Simulation summary

Q: What does PBE give for orthorhombic Cd2SSeTeZn (space group Pmm2, No. 25) (1 + 1 superlattice)?
A: The density is 5.160 g/cm³, the mean distance to the nearest neighbour is 2.583 Å, the lattice constant a is 4.284 Å, the lattice constant b is 4.333 Å, the lattice constant c is 18.33 Å and the mean distance from S to its 4 nearest neighbours is 2.559 Å.

Q: What does PET-MAD-S 1.6 (machine-learned potential) give for monoclinic Ge2NbSi6TaW2 (space group Pc, No. 7) (2 + 2 superlattice)?
A: The bulk modulus is 168 GPa.

Experiment gives InGaP2 (phase not stated) a band gap of 1.83 eV (p-type).
Q: What does HSE03 give for InGaP2 (space group P-4m2)?
A: The calculated band gap is 1.75 eV.

Task: estimate the PBE+D3(BJ) result for a sheet of Sb2Se3 (two layers, parallel, Se over a deeper Se).
Answer: electron affinity 4.90 eV

Q: What does PBE give for delta-HfN?
A: The density of states within about 0.4 eV of the Fermi level is 0.305 states/eV per atom.

Task: estimate the LDA result for hexagonal NbSe4W (space group P-6m2, No. 187) (remark: doubtful: it includes the strain energy of another functional's geometry).
Answer: energy of formation -0.74 eV/atom

Task: estimate the PET-OMAD-S (machine-learned potential) result for tetragonal ordered Al0.5Ga0.5P (space group P-4m2, No. 115) (3 + 3 superlattice).
Answer: volume 20.3 Å³/atom

Task: estimate the MEAM (force field) result for tetragonal Co2FeMnNi2 (space group P4mm, No. 99) (1 + 1 superlattice).
Answer: bulk modulus 186 GPa

Task: estimate the PBE result for tetragonal ordered In0.5Al0.5N (space group I-42d, No. 122).
Answer: volume 13.1 Å³/atom

Task: estimate the r2SCAN result for hexagonal C2PbSi (space group P6_3mc, No. 186) (remark: doubtful: it includes the strain energy of another functional's geometry).
Answer: energy of formation 0.77 eV/atom

Q: What does LAK give for monoclinic AlAsGaSb (space group Pc, No. 7) (2 + 2 superlattice) (remark: doubtful)?
A: The hole mass (harmonic mean over directions) is 0.315 m_e.

Q: What does MACE-MPA-0 (machine-learned potential) give for monoclinic Ge2NiPdPt2Si2 (space group Pm, No. 6) (1 + 1 superlattice)?
A: The volume is 15.2 Å³/atom.

When MgSe (P63mc) is measured, a = 4.145, c = 6.723 Å (hexagonal). When MgSe (rock salt, Fm-3m) is measured, the density is 4.21 g/cm³.
Task: estimate the PBEsol result for wurtzite MgSe (space group P6_3mc, No. 186).
Answer: density 3.279 g/cm³, mean distance to the nearest neighbour 2.569 Å, lattice constant a 4.220 Å, lattice constant c 6.783 Å and mean distance from Mg to its 4 nearest neighbours 2.571 Å

Task: estimate the r2SCAN result for orthorhombic As2Nb2P2TaV (space group Pmm2, No. 25) (1 + 1 superlattice) (remark: doubtful: it includes the strain energy of another functional's geometry).
Answer: energy of formation -0.84 eV/atom

Q: What does HSEsol give for an atomically thin sheet of PtSe2 (two layers, parallel, Se over Pt)?
A: The electron affinity is 4.52 eV.

Task: estimate the MACE-MPA-0 (machine-learned potential) result for MgGeAsP (space group I212121) (1 + 1 superlattice).
Answer: bulk modulus 64 GPa

Task: estimate the PBEsol result for CuPt-type GaSb0.5As0.5.
Answer: volume 25.6 Å³/atom

Q: What does LDA give for monoclinic S4Se4Sn2WZr (space group C2/m, No. 12) (1 + 1 superlattice)?
A: The volume is 23.4 Å³/atom.

Task: estimate the PBE result for tetragonal NbSbTe8 (space group P4/m, No. 83) (2 + 2 superlattice).
Answer: density 6.244 g/cm³, mean distance to the nearest neighbour 2.924 Å, lattice constant a 6.560 Å, lattice constant c 15.27 Å, mean distance from Nb to its 8 nearest neighbours 2.915 Å and mean distance from Sb to its 8 nearest neighbours 3.221 Å

Q: What does TPSS give for hexagonal Sb (space group P6/mmm, No. 191)?
A: The density of states within about 0.4 eV of the Fermi level is 0.562 states/eV per atom.

Q: What does PBE give for orthorhombic Ag5CuSn2 (space group Pmm2, No. 25)?
A: The energy of formation is 0.01 eV/atom.

Q: What does rev-vdW-DF2 give for an atomically thin sheet of GaInSeTe (two layers, turned 180°, Se over Te) (remark: doubtful: the differences between the cells may be largely numerical noise or rounding)?
A: The ionization energy is 4.79 eV.

Q: What does PBE give for a sheet of NbS2 (two layers, turned 180°, S over S)?
A: The work function is 6.21 eV.

Task: estimate the PBE+D3 result for tetragonal Bi4O4STe (space group P4/mmm, No. 123) (1 + 1 superlattice).
Answer: density of states within about 0.4 eV of the Fermi level 0.050 states/eV per atom

Q: What does PBEsol give for trigonal BrCd2ClH2O2 (space group P3m1, No. 156) (3 + 3 superlattice)?
A: The mean electron mass is 0.28 m_e.

Task: estimate the PBEsol result for rhombohedral CFLaY (space group R-3m, No. 166) (4 + 4 superlattice).
Answer: volume 17.3 Å³/atom

Task: estimate the HSE06@PBE result for tetragonal CdMg2Te4Zn (space group P-4m2, No. 115) (3 + 3 superlattice).
Answer: calculated band gap 2.30 eV

Task: estimate the HSE06@PBE result for a sheet of GaSe (two layers, turned 180°, Se over Se).
Answer: ionization energy 6.04 eV

Q: What does LDA give for an atomically thin sheet of S2Sn?
A: The ionization energy is 6.93 eV.

Q: What does PBEsol give for tetragonal ordered AlP0.5As0.5 (space group P-4m2, No. 115)?
A: The volume is 21.7 Å³/atom.

Task: estimate the PBEsol result for trigonal PtSe2Te2Ti (space group P3m1, No. 156) (1 + 1 superlattice) (remark: doubtful).
Answer: density of states within about 0.4 eV of the Fermi level 0.391 states/eV per atom

Q: What does PBE+D3 give for a sheet of Sb2SSeTe (two layers, turned 180°, Te over Sb) (remark: doubtful)?
A: The ionization energy is 5.83 eV.